{"compound": "CaMg2SeS2", "space_group": "Immm", "method": "HSE06 hybrid DFT", "remark": "doubtful: it includes the strain energy of another functional's geometry", "energy of mixing from CaMg2S3 and CaMg2Se3 in the Immm structure [meV/atom]": 10.23}